Calculated properties

crystal	case	functional	remark	ΔE_rxn (electronic) [eV]	reaction free energy at 200 °C with each gas at 1 bar [eV]	reaction free energy at 300 °C with each gas at 1 bar [eV]	reaction free energy at 400 °C with each gas at 1 bar [eV]
the reaction Ti(C6H6)2(g) + 3 SiH2Cl2(g) → TiSi(s) + 2 C6H6(g) + 2 SiHCl3(g) + 2 H2(g)	-	rev-vdW-DF2	this method missed its lab check, putting depositions too far uphill	-1.71	-2.74	-2.94	-3.15
reaction Hf(CH3O)(MeCp)2(CH3)(g) + 1/3 Si3H8(g) → HfSi(s) + 2 cyclo[C(CH2)CHCHCHCH](g) + HCHO(g) + 7/3 H2(g) + CH4(g)	-	optB88-vdW//rev-vdW-DF2	this method missed its lab check, putting depositions too far uphill	5.07	1.41	0.75	0.10
reaction CoCp2(g) + 2 SiH2I2(g) → CoSi2(s) + 2/3 CpH(g) + 10/3 C2H2(g) + 5/3 H2(g) + 2 I2(g)	-	optB88-vdW//rev-vdW-DF2	this method missed its lab check, putting depositions too far uphill	7.58	4.20	3.56	2.92
reaction Co(tmeda)Cl2(g) + H2O(g) → Co(s) + tmeda(g) + 1/2 O2(g) + 2 HCl(g)	tmeda: tetramethylethylenediamine	RPBE//rev-vdW-DF2	this method missed its lab check, putting depositions too far uphill	2.85	1.64	1.44	1.24
reaction Ni(tmeda)Cl2(g) + CH3CH2OH(g) → Ni(s) + tmeda(g) + CH3CHO(g) + 2 HCl(g)	tmeda: tetramethylethylenediamine	RPBE//rev-vdW-DF2	this method missed its lab check, putting depositions too far uphill	1.09	-0.81	-1.13	-1.45
reaction 2 Ni(iPr-dad)2(g) + 3/2 SiHCl3(g) → Ni2Si(s) + 2 iPr-dad(g) + 1/2 SiCl4(g) + 2 CH3CHCH2(g) + 2 CH2CCH2(g) + 4 HCN(g) + 7/2 H2(g) + 5/2 HCl(g)	iPr-dad: 1,4-diisopropyl-1,4-diazabutadiene	RPBE//rev-vdW-DF2	this method missed its lab check, putting depositions too far uphill	9.04	-2.68	-4.77	-6.87
reaction WCl5(g) + 5/4 N2H4(g) → W(s) + 5/4 N2(g) + 5 HCl(g), per W atom deposited	-	r2SCAN+rVV10//rev-vdW-DF2	this method missed its lab check, putting depositions too far uphill	0.68	-2.41	-2.92	-3.45
reaction Ni(tmeda)Cl2(g) + 2 [Al(CH3)2Cl]2(g) → NiAl(s) + 3 Al(CH3)Cl2(g) + tmeda(g) + 5 CH3(g)	tmeda: tetramethylethylenediamine	rev-vdW-DF2	this method missed its lab check, putting depositions too far uphill	9.02	3.81	2.87	1.94
reaction Ru(acac)3(g) + 2 CH3OH(g) → Ru(s) + Hacac(g) + 9/2 CH3CHO(g) + 3/2 CH2CO(g)	Hacac: acetylacetone (enol), acac: acetylacetonate	RPBE//rev-vdW-DF2	this method missed its lab check, putting depositions too far uphill	1.66	-2.32	-3.04	-3.75
reaction MoCp2Cl2(g) + 5/7 (CH3)3CNH2(g) → Mo(s) + 16/7 CpH(g) + 5/7 CH3CN(g) + 2 HCl(g)	-	optB88-vdW//rev-vdW-DF2	this method missed its lab check, putting depositions too far uphill	3.54	0.61	0.09	-0.42
reaction Ti(N(CH3)2)3Cp(g) → TiN(s) + 21/4 C(s) + N2(g) + 23/4 CH4(g)	-	rev-vdW-DF2	this method missed its lab check, putting depositions too far uphill	-5.48	-9.45	-10.17	-10.88
deposition of MoSi2(s) from MoCl5(g) and 11/3 SiH3CH3(g) releasing 5/3 SiCl3CH3(g), 9/2 H2(g) and 2 CH4(g)	-	optB88-vdW//rev-vdW-DF2	this method missed its lab check, putting depositions too far uphill	-5.34	-6.80	-7.09	-7.39
overall reaction ZrCl4(g) + 6 SiHCl3(g) = ZrSi2(s) + 4 SiCl4(g) + 6 HCl(g)	-	RPBE//rev-vdW-DF2	this method missed its lab check, putting depositions too far uphill	5.45	4.00	3.71	3.43
reaction 1/2 [Cu(iPr-amd)]2(g) + 1/4 O2(g) → Cu(s) + CH3CH(CH3)NC(CH3)NC(CH3)CH3(g) + 1/2 H2O(g)	iPr-amd: N,N'-diisopropylacetamidinate	optB88-vdW//rev-vdW-DF2	this method missed its lab check, putting depositions too far uphill	-0.64	-1.45	-1.61	-1.77
reaction Rh(hfac)(CO)2(g) + 10/3 O3(g) + 5/2 H2(g) → Rh(s) + 7 CO2(g) + 6 HF(g)	hfac: hexafluoroacetylacetonate	optB88-vdW//rev-vdW-DF2	this method missed its lab check, putting depositions too far uphill	-28.87	-32.78	-33.66	-34.53
reaction RuCp2(g) + 15/4 Al(CH3)3(g) → RuAl(s) + 11/4 AlCp(g) + 15/2 CH4(g)	-	RPBE//rev-vdW-DF2	this method missed its lab check, putting depositions too far uphill	-2.27	-4.56	-5.04	-5.49